| crystal | symmetry | method | calculated minimum vertical band gap [eV] |
|---|---|---|---|
| LuTaO4 | I41/a | GAM | 4.487 |